{"formula": "β-Si₃N₄(0001) with 6.0 NH₂/nm² and 6.0 NH/nm²", "case": "loss peak (mostly the N-H stretch of weakly hydrogen-bonded NH bonded to two Si) in the infrared difference spectrum (after less before, reacting groups only, field normal to the surface, 20 cm-1 line width) of the step N-H* + SiH2I2 → N-SiH2I* + HI, 1.5 nm² cell", "xc": "r2SCAN+rVV10", "remark": "not checked against measurements; the product may have lower forms", "integrated IR intensity of a single line as high as the loss peak, per cell [km/mol]": 22}
{"formula": "otherwise bare Si(001)-2×1", "case": "loss peak (mostly the Ge-H stretch of GeH bonded to Ge and two Si) in the infrared difference spectrum (after less before, reacting groups only, field normal to the surface, 20 cm-1 line width) of the step H* + H* → H2(g) (at the two atoms of one dimer (Ge-H and Ge-H)), 2.4 nm² cell", "xc": "r2SCAN+rVV10", "remark": "not checked against measurements; this method's intensities are noisy on Si and Ge, and weak ones by twofold or more; the product may have lower forms", "integrated IR intensity of a single line as high as the loss peak, per cell [km/mol]": 41}
{"formula": "hydroxylated monoclinic HfO2(001), with 7.6 bridging OH per nm²", "case": "loss peak (mostly the O-H stretch of OH bonded to two Hf) in the infrared difference spectrum (after less before, reacting groups only, field normal to the surface, 20 cm-1 line width) of the step O-H* + SiMe3(NMe2) → O-SiMe3* + HNMe2, 1.1 nm² cell", "xc": "r2SCAN+rVV10", "remark": "not checked against measurements; the product may have lower forms", "integrated IR intensity of a single line as high as the loss peak, per cell [km/mol]": 11}
{"formula": "low-cristobalite SiO₂(101) (single-silanol coverage: 4.9 nm⁻²)", "case": "loss peak (mostly the O-H stretch of OH bonded to Si) in the infrared difference spectrum (after less before, reacting groups only, field normal to the surface, 20 cm-1 line width) of the step O-H* + SiMe2(NMe2)2 → O-SiMe2(NMe2)* + HNMe2, 1.6 nm² cell", "xc": "r2SCAN+rVV10", "remark": "not checked against measurements; the product may have lower forms", "integrated IR intensity of a single line as high as the loss peak, per cell [km/mol]": 8.3}